DFT results

At the DFT-r2SCAN level, tetragonal Sr2ZrPt4Ga3 (P-4m2) shows a reflectivity at 450 nm of 49 %, a reflectivity at 550 nm of 50 %, a reflectivity at 633 nm of 52 % and a reflectivity at 650 nm of 55 %.

According to DFT-r2SCAN, tetragonal BaMg2GaGe (I4mm) has a reflectivity at 450 nm of 48 %, a reflectivity at 550 nm of 46 %, a reflectivity at 633 nm of 52 % and a reflectivity at 650 nm of 53 %.

At the DFT-r2SCAN level, monoclinic Ti4Ta2Si3C3 (C2/c) shows a reflectivity at 450 nm of 45 %, a reflectivity at 550 nm of 46 %, a reflectivity at 633 nm of 48 % and a reflectivity at 650 nm of 48 %.

At the DFT-r2SCAN level, tetragonal ThAu2Al2 (P4/nmm) shows a reflectivity at 450 nm of 52 %, a reflectivity at 550 nm of 56 %, a reflectivity at 633 nm of 53 % and a reflectivity at 650 nm of 52 %.

According to DFT-r2SCAN, cubic Y3Ru3InGa8 (Pm-3m) has a reflectivity at 450 nm of 50 %, a reflectivity at 550 nm of 55 %, a reflectivity at 633 nm of 55 % and a reflectivity at 650 nm of 57 %.

At the DFT-r2SCAN level, BaLa3Mg4 (Pmmm) shows a reflectivity at 450 nm of 51 %, a reflectivity at 550 nm of 56 %, a reflectivity at 633 nm of 58 % and a reflectivity at 650 nm of 58 %.

At the DFT-r2SCAN level, Ru5Al4Ge (P4/mmm) shows a reflectivity at 450 nm of 39 %, a reflectivity at 550 nm of 26 %, a reflectivity at 633 nm of 29 % and a reflectivity at 650 nm of 35 %.

According to DFT-r2SCAN, TaW2Mo8 (C2/m) has a reflectivity at 450 nm of 59 %, a reflectivity at 550 nm of 57 %, a reflectivity at 633 nm of 60 % and a reflectivity at 650 nm of 61 %.

According to DFT-r2SCAN, TiPd2Zn (Pmmn) has a reflectivity at 450 nm of 47 %, a reflectivity at 550 nm of 53 %, a reflectivity at 633 nm of 56 % and a reflectivity at 650 nm of 57 %.

According to DFT-r2SCAN, tetragonal Mg2Pt4Cu2B (I4/mmm) has a reflectivity at 450 nm of 56 %, a reflectivity at 550 nm of 52 %, a reflectivity at 633 nm of 49 % and a reflectivity at 650 nm of 50 %.

According to DFT-r2SCAN, orthorhombic Y3MgC4 (Immm) has a reflectivity at 450 nm of 31 %, a reflectivity at 550 nm of 39 %, a reflectivity at 633 nm of 45 % and a reflectivity at 650 nm of 46 %.

According to DFT-r2SCAN, cubic MgZrNiZn (F-43m) has a reflectivity at 450 nm of 50 %, a reflectivity at 550 nm of 45 %, a reflectivity at 633 nm of 44 % and a reflectivity at 650 nm of 45 %.

At the DFT-r2SCAN level, tetragonal La2HfPt4Si3 (P-4m2) shows a reflectivity at 450 nm of 43 %, a reflectivity at 550 nm of 39 %, a reflectivity at 633 nm of 46 % and a reflectivity at 650 nm of 45 %.

At the DFT-r2SCAN level, orthorhombic LaZr2 (Cmcm) shows a reflectivity at 450 nm of 63 %, a reflectivity at 550 nm of 64 %, a reflectivity at 633 nm of 65 % and a reflectivity at 650 nm of 65 %.

At the DFT-r2SCAN level, orthorhombic TcO2F (Imma) shows a reflectivity at 450 nm of 17 %, a reflectivity at 550 nm of 63 %, a reflectivity at 633 nm of 64 % and a reflectivity at 650 nm of 64 %.

At the DFT-r2SCAN level, cubic NiPdZn2 (Fm-3m) shows a reflectivity at 450 nm of 55 %, a reflectivity at 550 nm of 56 %, a reflectivity at 633 nm of 49 % and a reflectivity at 650 nm of 51 %.

At the DFT-r2SCAN level, orthorhombic MoNi2B4 (Immm) shows a reflectivity at 450 nm of 49 %, a reflectivity at 550 nm of 46 %, a reflectivity at 633 nm of 47 % and a reflectivity at 650 nm of 48 %.

At the DFT-r2SCAN level, orthorhombic Zr4GeP2 (Cmcm) shows a reflectivity at 450 nm of 44 %, a reflectivity at 550 nm of 43 %, a reflectivity at 633 nm of 49 % and a reflectivity at 650 nm of 50 %.

According to r2SCAN+rVV10, BiAs (Fm-3m) has a reflectivity at 450 nm of 94 %, a reflectivity at 550 nm of 94 %, a reflectivity at 633 nm of 93 % and a reflectivity at 650 nm of 93 %.

At the DFT-r2SCAN level, tetragonal MnNiZn2 (I4/mmm) shows a reflectivity at 450 nm of 52 %, a reflectivity at 550 nm of 53 %, a reflectivity at 633 nm of 51 % and a reflectivity at 650 nm of 52 %.

According to DFT-r2SCAN, monoclinic La3Au2Zn4 (C2/m) has a reflectivity at 450 nm of 52 %, a reflectivity at 550 nm of 64 %, a reflectivity at 633 nm of 67 % and a reflectivity at 650 nm of 68 %.

At the DFT-r2SCAN level, orthorhombic Y3In (Immm) shows a reflectivity at 450 nm of 52 %, a reflectivity at 550 nm of 52 %, a reflectivity at 633 nm of 50 % and a reflectivity at 650 nm of 49 %.

According to DFT-r2SCAN, tetragonal Zr3Co2Rh (P4/mmm) has a reflectivity at 450 nm of 46 %, a reflectivity at 550 nm of 46 %, a reflectivity at 633 nm of 47 % and a reflectivity at 650 nm of 47 %.

According to DFT-r2SCAN, tetragonal Mg3Zn2Ga (P4/mmm) has a reflectivity at 450 nm of 75 %, a reflectivity at 550 nm of 72 %, a reflectivity at 633 nm of 90 % and a reflectivity at 650 nm of 91 %.

According to DFT-r2SCAN, CaNi2Zn5 (Immm) has a reflectivity at 450 nm of 61 %, a reflectivity at 550 nm of 60 %, a reflectivity at 633 nm of 69 % and a reflectivity at 650 nm of 71 %.

At the DFT-r2SCAN level, triclinic NbV2Mo6 (P-1) shows a reflectivity at 450 nm of 57 %, a reflectivity at 550 nm of 60 %, a reflectivity at 633 nm of 61 % and a reflectivity at 650 nm of 62 %.

At the DFT-r2SCAN level, hexagonal Mg3PdPt2Ga3 (P-62m) shows a reflectivity at 450 nm of 67 %, a reflectivity at 550 nm of 74 %, a reflectivity at 633 nm of 75 % and a reflectivity at 650 nm of 75 %.

According to DFT-r2SCAN, trigonal Mg2RhZn6 (P-3m1) has a reflectivity at 450 nm of 64 %, a reflectivity at 550 nm of 64 %, a reflectivity at 633 nm of 71 % and a reflectivity at 650 nm of 72 %.

At the DFT-r2SCAN level, TiCd (P4/nmm) shows a reflectivity at 450 nm of 52 %, a reflectivity at 550 nm of 61 %, a reflectivity at 633 nm of 56 % and a reflectivity at 650 nm of 57 %.

At the DFT-r2SCAN level, tetragonal MnIr2Pt (P4/mmm) shows a reflectivity at 450 nm of 66 %, a reflectivity at 550 nm of 65 %, a reflectivity at 633 nm of 67 % and a reflectivity at 650 nm of 68 %.

According to DFT-r2SCAN, orthorhombic CaRuIn4 (Pmma) has a reflectivity at 450 nm of 55 %, a reflectivity at 550 nm of 57 %, a reflectivity at 633 nm of 55 % and a reflectivity at 650 nm of 56 %.

At the DFT-r2SCAN level, orthorhombic Ti2NbGa3 (Cmmm) shows a reflectivity at 450 nm of 46 %, a reflectivity at 550 nm of 47 %, a reflectivity at 633 nm of 50 % and a reflectivity at 650 nm of 50 %.